First-principles data

With optB88-vdW//rev-vdW-DF2, we obtain for AlF on RhAl(110) with mixed Al/Rh termination (1.01 nm² cell) (remark: not checked against measurements) a coverage-averaged adsorption energy at 1.0/nm², per adsorbate, negative when stable of -2.82 eV, a coverage-averaged adsorption energy at 4.0/nm², per adsorbate, negative when stable of -2.83 eV, a coverage-averaged adsorption energy at 5.9/nm², per adsorbate, negative when stable of -2.81 eV, a coverage-averaged adsorption energy at 7.9/nm², per adsorbate, negative when stable of -2.77 eV, a coverage-averaged adsorption energy at 9.9/nm², per adsorbate, negative when stable of -2.63 eV and a coverage-averaged adsorption energy at 10.9/nm², per adsorbate, negative when stable of -2.50 eV.
With a collision-limit estimate on PBE0-D3(BJ), we obtain for the gas-phase reaction Ga(SiMe3)Cl2 → GaCl2 + SiMe3 (remark: not checked against measurements) an upper limit of log10 k∞ (k∞ in s⁻¹) at 200 °C of -14.3, an upper limit of log10 k∞ (k∞ in s⁻¹) at 300 °C of -8.6 and an upper limit of log10 k∞ (k∞ in s⁻¹) at 400 °C of -4.6.
With PBEsol ΔSCF on r2SCAN+rVV10 geometries, we obtain for an N atom (bonded to 2 C and Si, and to Ru of the surface; one of 2 alike) of intact adsorbed SiMe2(NMe2)2 on RuAl(110) (clean surface) (coverage 1.00 per nm²) (remark: not checked against measurements; the hole is probably overscreened in this small cell) a N 1s CLS (reference: N bonded to 2 C and Si in gaseous BDMADMS, adsorbate-free surface WF added) of 0.75 eV.
Calculations on the recoil ejection of SiF2 from the surface of initially clean Si(100)-p(2×2) (asymmetric dimers) with 10.2 F/nm² added (kick along the outward normal to the group SiF2 as a whole, which has 2 Si-Si bonds to the surface and whose Si lies 1.49 Å below the highest atom, 1.18 nm² cell at 0 K) with RPBE on r2SCAN geometries (remark: the same calculation in r2SCAN missed its lab check on differences between elements' cohesive energies) yield an unrelaxed removal energy of neutral SiF2 (all atoms fixed) of 2.56 eV.
Calculations on monoclinic (P21/c) HfO2 with Si on 6.25% of the cation sites (clamped to the polar phase's (001) plane at 0% biaxial strain, in its own lowest orientation, one quasi-random Hf30Si2O64 cell) with r2SCAN+rVV10 (remark: not checked against measurements) yield a mean static relative permittivity at constant strain of 17.2, a strain-clamped static permittivity along the film normal, with both the long axis and the twofold axis in the plane of the film of 20.1, an ε_∞ (mean) of 4.50, a minimum principal static dielectric constant (clamped, constant strain) of 14.5, an intermediate principal component of the static permittivity tensor (clamped) of 16.8 and a highest principal component of the static clamped-strain permittivity of 20.2.
With r2SCAN-D4/SMD//B3LYP-D4 with no outer waters, we obtain for the aqueous half-reaction [Ge(OH)4] + 2 H⁺ + 2 e⁻ ⇌ [Ge(OH)2(H2O)] + H2O (remark: the same calculation in ωB97M-V/SMD missed its lab check; the method's mean absolute error on like measurements is 0.26 V) a standard electrode potential relative to the standard hydrogen electrode (SHE) of -0.38 V.
Calculations on an isolated pair of neutral Sr and La atoms (lowest electronic state found, relative to the separate atoms) with scalar-relativistic r2SCAN (remark: not checked against measurements; r2SCAN's free La atom has a configuration that isn't the lowest in CCSD(T)) yield an interatomic potential at 3 Å of -0.521 eV.
With PBEsol on rescaled r2SCAN geometries, we obtain for a free-standing (111) slab, 3.1 nm thick, of Au in Fm-3m (13 atomic layers) a N(E_F) of 0.294 states/(eV atom).